[DFT (r2SCAN)] strontium lutetium oxide (Sr3Lu4O9) (space group R3): in-plane electron effective mass m*_ab = 0.47 m0, electron effective mass along [001] = 0.39 m0
[DFT (r2SCAN)] K3EuGe3O8(OH)2 (space group Pnma): magnetic moment on the europium atom = 5.91 μB
[DFT (r2SCAN)] titanium vanadium gallium nitride (Ti2V4Ga3N3) (space group C2/c): average volume of titanium atoms by Bader partitioning = 9.4 Å^3, average volume of vanadium atoms by Bader partitioning = 9.8 Å^3, average volume of gallium atoms by Bader partitioning = 18.9 Å^3, average volume of nitrogen atoms by Bader partitioning = 10.2 Å^3
[DFT (r2SCAN)] cesium lanthanum titanium oxide (CsLaTiO4) (space group P21/m): electron mass parallel to the b-axis = 0.76 m0, electron effective mass m_e* at 12° from a = 1.0 m0, electron m* at 12° relative to the a–b plane normal = 1.6 m0